With LDA, we obtain for L21 TiMn2Al (remark: doubtful) a density of states within about 0.2 eV of the Fermi level of 0.581 states/eV per atom, a mean Fermi velocity of 1.772 10⁵ m/s, a spin polarisation near the Fermi level of -69.55 % and a largest spin moment on one atom of 2.030 μB.
Calculations on Ag-site Mo in chalcopyrite AgInTe2 (Mo doping level: 10%) with GGA-PBEsol (remark: doubtful) yield a net spin moment of the cell of 0.252 μB and a largest spin moment on one atom of 0.105 μB.
With GGA-PBEsol, we obtain for Sc-site Mg (next to 9 Ag and 1 Au) in tetragonal Sc2AuAg3 (P4mm) (1 out of 8) a substitution energy of 0.72 eV.
With r²SCAN, we obtain for hexagonal Sc5Sb3S (P6_3/mcm) a formation energy of -1.30 eV per atom.
Calculations on a monoclinic MgPb4Se5(100) slab (C2/m) (6.1 Å slab) with HSE yield a calculated band gap of 1.64 eV.
With GGA-PBEsol, we obtain for a monoclinic Rh4NiZn(010) slab (C2/m) (11.8 Å slab) a surface energy of 2.83 J/m².
With SCAN+rVV10, we obtain for orthorhombic Cu3SbTe4 (Fmm2) a density of states within about 0.4 eV of the Fermi level of 0.351 states/eV per atom.
With HSE, we obtain for Sn substituting for In in Cu2InBi2Se2O4 (I4/mmm) (1 in 4) (remark: doubtful: it includes the strain energy of another functional's geometry) a substitution energy of 0.24 eV.
With GW (G0W0@PBEsol), we obtain for B-site Ga in monoclinic Rb3BAs2 (C2/c) (Ga doping level: 25%) (remark: doubtful: differences from other cells or methods may come from unequal k-meshes, smearings or other settings) a calculated widest gap near the Fermi level of 2.138 eV and a calculated gap between filled and empty levels of 2.138 eV.
With r²SCAN, we obtain for Al-site Sc in B2 CoAl (Pm-3m) (1 out of 16) a lattice constant a of 2.841 Å, a mean distance from the doped site to its 8 nearest neighbours of 2.511 Å and a change in volume per atom of 1.916 %.
Calculations on Mn-site Bi in monoclinic Mg5MnS6 (C2/m) (1 out of 4) with GGA-PBEsol (remark: doubtful) yield a net spin moment of the cell of 14 μB.
Calculations on the neutral Lu vacancy (site 2 of 2) in monoclinic CaLu2Po4 (P2/m) (28-atom supercell, referenced to the pure elements) with HSE (remark: doubtful: it includes the strain energy of another functional's geometry) yield a formation energy of 5.24 eV.
Calculations on an orthorhombic SnSi4C2Ge3(100) slab (Imm2) (3.5 Å slab) with r²SCAN yield an electron affinity of 4.04 eV.
Calculations on Si-site Bi in tetragonal Co2HfSi2 (I4/mmm) (1 out of 10) with r²SCAN yield a substitution energy of 4.21 eV.
Calculations on the (110) surface of MoNi2Al (P4/mmm) (3.8 Å film) with PBEsol+DMFT yield a largest lasting moment of a d shell in the paramagnet of 0.175 μB, a largest instantaneous moment of a d shell of 1.823 μB and a mass enhancement of the quasiparticles of 1.270.
Calculations on neutral Li at an interstitial site in rhombohedral In6GaAlP8 (R3m) (48-atom simulation cell) with HSE yield a calculated gap between filled and empty levels of 0.000 eV.
With GGA-PBEsol, we obtain for trigonal Ba3As2O2Se6 (P-3m1) a shear modulus (Hill average) of 6.63 GPa, a Young's modulus (Hill average) of 18.54 GPa, an elastic constant C11 of 31.47 GPa, an elastic constant C12 of 28.97 GPa, an elastic constant C13 of 19.06 GPa and an elastic constant C33 of 90.09 GPa.
With r²SCAN, we obtain for a monoclinic Ba2CaTaO6(010) slab (C2/m) (11.9 Å slab) (remark: doubtful: it includes the strain energy of another functional's geometry) a surface energy of 1.09 J/m².
Calculations on ScAlGeSe (I-4m2) with optB88-vdW yield a volume of 20.7 Å³ per atom.
Calculations on a freestanding sheet of rhombohedral PtSe2 (R-3m) (1 layer thick) with HSE yield an electron affinity of 4.08 eV.
Calculations on S-site As (site 4 of 6) in trigonal Sn2S3Se (P3m1) (1 out of 18) with r²SCAN yield a net spin moment of the cell of 1 μB and a largest spin moment on one atom of 0.296 μB.
Calculations on Cu2HgIn2S5 (Cm) with r²SCAN+rVV10 yield a volume of 21.8 Å³ per atom.
With GGA-PBEsol, we obtain for a rhombohedral Mg4Au3As(10-10) slab (R-3m) (6.7 Å slab) a surface energy of 0.90 J/m².
Calculations on Ge-site Si (site 2 of 2) in rhombohedral Sn2Ge4Te7 (R-3m) (1 out of 16) with rVV10 yield a density of states within about 0.4 eV of the Fermi level of 0.475 states/eV per atom.